Computed values

Crystal & Symmetry & System & Method & Remark & Result \\
\hline
bare W(110) slab & - & reaction [C5H4N]* + Mo(PhEt)2 → [C5H4N]Mo(PhEt)* + PhEt (Mo(PhEt)2 = bis(ethylbenzene)molybdenum) at a full inhibitor layer of pyridine (bound by pyridine → C5H4N* + ½ H2; 4.7 per nm²), cell footprint 1.48 nm², gas pressure set to 10 Pa & transition-state theory on r2SCAN+rVV10 & not checked against measurements; a structure isn't fully relaxed; from a constrained structure, not a true saddle; the final products' energy is unknown; with estimated vibrations & log10(r$_{net}$ / s⁻¹) per site at 150 °C, competing reactions neglected -51.9; log10(r$_{net}$ / s⁻¹) per site at 250 °C, competing reactions neglected -42.6; log10(r$_{net}$ / s⁻¹) per site at 350 °C, competing reactions neglected -36.2 \\
scandium-doped HfO$_{2}$ in the polar Pca2_1 phase, Sc on 12.5% of cation sites with compensating V_O on 3.12% of O sites & - & (001) thin film under -2% epitaxial strain, equal biaxial, one Hf$_{28}$Sc$_{4}$O$_{62}$ SQS supercell, single-domain, Cartesian 1 along the longest lattice vector of the polar cell, 3 along +P with fluorite as the zero of polarization & DFT-r2SCAN & not checked against measurements & elastic modulus C44 85 GPa; elastic modulus C55 80 GPa; elastic modulus C66 123 GPa \\
CuAl2 & I4/mcm & interstitial N, under 1 bar of N2, if no compound forms & PBEsol on rescaled r2SCAN geometries & not checked against measurements; beyond the dilute limit, so only a formal value & log10 of the equilibrium concentration of dissolved N in atoms per host atom at 100 °C 12.2; log10 of the equilibrium concentration of dissolved N in atoms per host atom at 400 °C 4.5; log10 of the equilibrium concentration of dissolved N in atoms per host atom at 800 °C 1.0 \\
CH$_{4}$* → CH$_{3}$* + H* step on an Rh(111) surface pre-dosed with 7.9 CH$_{3}$ per nm² & - & supercell area of 1.01 nm² & harmonic transition-state theory on rev-vdW-DF2 & this method missed its lab check on clean surfaces' barriers; the barrier may be too high, as the path starts above the reactants' lowest state; the layer rearranges into a higher form than its reference, and a lower one may exist; the search may have missed a lower arrangement of the layer & log10(k$_{1}$/s⁻¹), forward step, T = 200 °C -6.0; log10(k$_{1}$/s⁻¹), forward step, T = 300 °C -3.3; log10(k$_{1}$/s⁻¹), forward step, T = 400 °C -1.4; log10 of the reactive uptake coefficient at 300 °C, excluding site blocking by the layer -14.9 \\
gaseous MoCpCl(CO) & - & name: carbonylchloro(cyclopentadienyl)molybdenum & ωB97M-V without VV10//ωB97X-D3(BJ) & - & total dipole moment 4.27 D \\
gas-phase bond fission of IrOBr yielding IrBr + O & - & - & PBE0-D3(BJ)//ωB97X-D3(BJ) & not checked against measurements & ΔE$_{diss}$(0 K) 4.97 eV \\
wurtzite GaN with In on 25% of the cation sites & - & stress-free, one quasi-random Ga36In12N48 cell & r2SCAN+rVV10 & - & average Bader charge of Ga 1.66 e; average Bader charge of In 1.57 e; average Bader charge of N -1.64 e \\
Al$_{2}$Au & Fm-3m & interstitial fluorine diffusion, HF/H$_{2}$ atmosphere at 1 bar per gas, treated as a dilute solid solution with no compound precipitation & r2SCAN + harmonic transition-state theory & not checked against measurements; the barrier differs much at the rougher settings that chose the path; in at least one functional the barrier is too small to resolve & log10 P (permeability in atoms/m/s, T = 100 °C) 5.0; log10 P (permeability in atoms/m/s, T = 400 °C) 11.0; log10 P (permeability in atoms/m/s, T = 800 °C) 13.9 \\
NiSi$_{2}$ & Fm-3m & silicon vacancy & RPBE + dilute-defect thermodynamics with r2SCAN vibrations & the same calculation in r2SCAN missed its lab check on diffusion in compounds; which defect holds an off-stoichiometry is unsure & log10 c$_{eq}$ (per lattice site) at 400 °C, stoichiometric composition -5.3; log10 c$_{eq}$ (per lattice site) at 400 °C, Ni-rich by 0.2 at.% -4.3; log10 c$_{eq}$ (per lattice site) at 400 °C, Si-rich by 0.2 at.% -6.6 \\
bare Co(0001) & - & full inhibitor layer of butanethiol (bound by BuSH → C4H9S* + ½ H2), 1.47 nm² cell, 6.1 molecules per nm² & r2SCAN+rVV10 & - & largest gap diameter with the least tightly bound molecule missing 2.7 Å; fractional surface coverage by the molecules' van der Waals spheres 0.99; diameter of the largest pinhole in the layer 0.3 Å; mean h$_{top}$ of the molecules, measured from the surface 7.9 Å \\
cadmium–tellurium neutral-atom pair in isolation & - & lowest-energy electronic solution found, vs. two non-interacting atoms & scalar-relativistic Hartree-Fock & not checked against measurements & pair potential V(r) at r = 0.35 Å 9272.5 eV; pair potential V(r) at r = 0.4 Å 6452.8 eV; pair potential V(r) at r = 0.45 Å 4693.9 eV; pair potential V(r) at r = 0.5 Å 3498.0 eV; pair potential V(r) at r = 0.6 Å 1994.7 eV; pair potential V(r) at r = 0.7 Å 1161.7 eV \\
amorphous SiO$_{2}$ surface with a coverage of 4.1 OH/nm² & - & etch step (*O)2SiF2 + HF(g) + MeOH(g) → (*O)SiF3 + *OH + CH3OH(g) (HF breaking the Si-O back bond, with MeOH as the proton's relay; once the site has reacted with 1 HF), site: Si, initial bonds: F 1.57 Å, F 1.58 Å, O 1.60 Å, O 1.61 Å, bond broken: 1.61 Å, cell area: 1.45 nm² & RPBE//r2SCAN+rVV10 & r2SCAN+rVV10 missed its lab check on barriers; a higher saddle may lie on the way; one patch of a glass that a learned potential made; one site of one small amorphous model; the surface is metastable, as it has a lower form & E(TS) − E(adsorbed reactants) 0.67 eV; saddle-point energy relative to the separated-reactant asymptote -0.08 eV; backward barrier from a reaction intermediate 0.10 eV; effective barrier (largest energy rise from an earlier to a later state along the pathway, including desorption) 0.82 eV \\
the gas-phase dissociative ionization e⁻ + IrH(CO) → IrH + CO⁺ + 2 e⁻ & - & - & CCSD(T)//ωB97X-D3(BJ) & not checked against measurements; includes a large, rough spin-orbit shift & thermodynamic threshold (T = 0 K) 16.45 eV \\
4H-polytype SiC(0001) otherwise covered by H & - & reaction C2H5* → H* + C2H4(g) (β-hydride elimination; the group's β H atom goes to the Si atom that bore the alkyl) at two neighbouring top atoms (Si-C2H5 and Si-H), 0.98 nm² supercell & HSE06-D3(BJ)//r2SCAN+rVV10 & not checked against measurements & activation energy 3.80 eV; reverse activation barrier measured from the adsorbed final state 2.39 eV \\
AlRu & Pm-3m & free-standing 0.78 nm thick (111) film, ordered array of 6.5 hydrogen adatoms per nm² on the upper face of 9 atomic layers ending in aluminum on both sides & DFT-r2SCAN & this method missed its lab check on elements' work functions & average work function of the top and bottom surfaces 4.68 eV \\
gaseous NiCl2(thf)⁻ & - & doublet, anion of: dichloro(tetrahydrofuran)nickel & ωB97X-D3(BJ) & - & q$_{Hirshfeld}$(Ni) -0.04 e; Hirshfeld charge q(Cl) per atom -0.47 e; Hirshfeld charge on the tetrahydrofuran ligand -0.03 e; Hirshfeld N$_{α}$ − N$_{β}$ for the Ni atom 0.96; Hirshfeld spin population ρ$_{spin}$ of each Cl 0.01; Hirshfeld spin population on the tetrahydrofuran ligand 0.02 \\